Calculated properties

Calculations on a surface Si atom (bonded to 3 O, and to F of the adsorbate; 1.3 Å below the adsorbate-free surface's top heavy atom) beside reacted ClF3 (split into ClF (with no bond to the surface), CH3F (with CH3 from the slab, with no bond to the surface) and F (on Si)) on CH<sub>3</sub>-functionalized a-SiO<sub>2</sub> with 4.1 Si-CH<sub>3</sub> sites per nm² (coverage 0.69 per nm²) with r2SCAN ΔSCF on r2SCAN+rVV10 geometries (remark: its lab check passed, but had no case like this; one small patch, and a learned potential made the glass; other products may be lower) yield a Si 2p3/2 core-electron binding energy (CEBE) from the adsorbate-free substrate's vacuum level on a scale anchored to one measured line of 108.63 eV, a Si 2p3/2 CLS relative to the substrate component of 0.54 eV, a Si 2p3/2 initial-state shift vs. the substrate line of 0.21 eV and a final-state (screening) contribution to the Si 2p3/2 binding energy shift from the substrate line of 0.33 eV.
Calculations on the O-site N dopant in low-density a-InGaZnO<sub>4</sub> (4.75 g/cc) (at an O site originally bonded to Zn at 1.95 Å, Zn at 2.00 Å, Zn at 2.05 Å, In at 2.06 Å) with DFT-HSE06 (remark: a learned potential made the glass; not checked against measurements, and a related check on crystals missed; a single hole may be bound too weakly; one site in one model) yield a donor level (+1/0) below E<sub>c</sub> of 0.68 eV, an acceptor level (0/-1) below E<sub>c</sub> of 0.83 eV, a donor level (+1/0) above E<sub>v</sub> of 1.93 eV and an acceptor level (0/-1) above E<sub>v</sub> of 1.77 eV.
Calculations on the reaction Ru(cymene)(tmm)* → Ru(cyclo[C(CH(CH3)2)CHCHC(CH2)CHCH])(tmm)* + H* on Ru(0001) (cymene: p-cymene, tmm: trimethylenemethane) with harmonic transition-state theory on RPBE//rev-vdW-DF2 (remark: the reactant is unbound in this method, so this means little) yield a log10(k<sub>f</sub>/s⁻¹) at 200 °C of 10.1, a log10(k<sub>f</sub>/s⁻¹) at 300 °C of 10.7 and a log10(k<sub>f</sub>/s⁻¹) at 400 °C of 11.0.
With r2SCAN+rVV10, we obtain for an isolated slab with 8 metal-atom layers built from bulk ferroelectric Pca21 HfO<sub>2</sub> in the (101) orientation (polar axis c, 1×2 cell, with 3 × (OH⁻ added on the positive face and H⁺ added on the negative face) per 73 Å² cell) (remark: not checked against measurements) a cation layer 7–8 spacing (numbering from the +P face) of 1.706 angstrom.